Y2TeO6 (P2_12_12_1) was studied in HSE06, where its computed band gap equals 5.40 eV.